Calculated properties

| Compound | Space group | System | Functional | Remark | Result |
|---|---|---|---|---|---|
| NiIrTeO6 | P-31c, trigonal | - | r2SCAN+U | - | phonon free energy Fph(50 K) 70 meV atom⁻¹; phonon free energy Fph(100 K) 69 meV atom⁻¹; phonon free energy Fph(200 K) 61 meV atom⁻¹; phonon free energy Fph(298 K) 46 meV atom⁻¹; phonon free energy Fph(600 K) -35 meV atom⁻¹; phonon free energy Fph(1000 K) -198 meV atom⁻¹ |
| BiSc2RuO8 | Cmmm, orthorhombic | - | DFT (r2SCAN) | - | Bi-projected mean phonon frequency 143 cm⁻¹; Sc-projected mean phonon frequency 263 cm⁻¹; Ru-projected mean phonon frequency 274 cm⁻¹; O-projected mean phonon frequency 419 cm⁻¹ |
| YPO4 | P21/c | - | DFT (r2SCAN) | - | root-mean-square displacement of Y along one axis at 0 K 0.036 Å; root-mean-square displacement of P along one axis at 0 K 0.038 Å; root-mean-square displacement of O along one axis at 0 K 0.056 Å |
| Ga2Hf5N3 | R-3m | - | DFT (r2SCAN) | - | root-mean-square displacement of Ga along one axis at 298 K 0.092 Å; root-mean-square displacement of Hf along one axis at 298 K 0.054 Å; root-mean-square displacement of N along one axis at 298 K 0.062 Å |
| NiSn2F6 | P-3 | - | r2SCAN+U+rVV10 | without LO-TO splitting | highest phonon wavenumber at q = 0 (without LO–TO splitting) 431 cm⁻¹ |
| Tl2Te3 | C2/c | - | r2SCAN+rVV10 and r2SCAN | - | frequency of the strongest IR mode 80 cm⁻¹; infrared intensity IIR of the strongest IR-active phonon 279 km/mol; total infrared intensity 1020 km/mol; maximum polar-mode LO frequency ωLO 122 cm⁻¹ |
| RhSF | P3m1, trigonal | - | DFT (r2SCAN) | - | NLO coefficient d_powder 47.7 pm/V; maximum second-order NLO coefficient d for co-polarized fundamental and SH waves 72.5 pm/V; Miller's rule coefficient Δ 0.102 pm/V |
| Ni3Mo2O8(TeO3) | C2/m, monoclinic | - | r2SCAN+U and HSE06 | - | maximum polar-mode LO frequency ωLO 984 cm⁻¹ |
| Ge4Se3S | Pmn2_1, orthorhombic | holes | r2SCAN+SOC | The undoped crystal's own electrons and holes change the coefficient by 10 μV/K or more up to 10¹⁸ per cm³ at 900 K, and the second set's often at heavier doping and lower temperature too. Those values hang on the gap, and on giving electrons and holes the same relaxation time. r2SCAN usually makes a gap too narrow. HSE06 gives these bands a gap of 1.11 eV | maximum S²σ/τ at 300 K for abs(S) ≥ 100 μV/K 18 ×10¹⁰ W/(m K² s) |
| Sr3WO6 | P21/c | - | DFT (r2SCAN) | - | maximum polar-mode LO frequency ωLO 705 cm⁻¹ |
| C6H6AgClN4O4 | P-1 | electrons | HSE06+SOC | - | (S²σ/τ)_max at T = 300 K 12 ×10¹⁰ W/(m K² s); (S²σ/τ)_max at T = 600 K 19 ×10¹⁰ W/(m K² s); (S²σ/τ)_max at T = 900 K 20 ×10¹⁰ W/(m K² s) |
| olivine-type Mg2SiS4 | - | holes | HSE06+SOC | - | thermoelectric power at 900 K and a carrier density of 1e+18 cm⁻³ 704 uV/K; thermoelectric power at 900 K and a carrier density of 1e+19 cm⁻³ 506 uV/K; thermoelectric power at 900 K and a carrier density of 1e+20 cm⁻³ 314 uV/K; thermoelectric power at 900 K and a carrier density of 1e+21 cm⁻³ 158 uV/K |